Computed values

Compound  Symmetry  Case  Functional  Remark  Result
Zr4Hf5  P6_3/mcm  partner: MgO(001)  a learned potential, on a structure that it relaxed and DFT didn't  -  adhesion energy per unit area on MgO(001) from a machine-learned interatomic potential (geometry optimized with the same potential, not DFT) 1.38 J m-2; MLIP wetting ratio with MgO(001) (MLIP-relaxed structure, no DFT relaxation) 0.34
1L gallium telluride in contact with gold(100)  -  -  r²SCAN+rVV10 with HSE06 band edges  this method failed a lab check: a barrier's change between two contacts, against spectra  n-type Schottky barrier height 0.693 eV; p-type Schottky barrier height 1.43 eV
barium fluoride (111) covered by silver(111)  -  -  r²SCAN+rVV10 with HSE06 band edges  this method failed a lab check: a barrier's change between two metals on one substrate  n-type Schottky barrier height 3.37 eV; p-type Schottky barrier height 5.47 eV
barium selenide (100) grown on silicon(111)  -  -  r²SCAN+rVV10  -  shortest nearest-neighbour distance across the interface 2.45 Å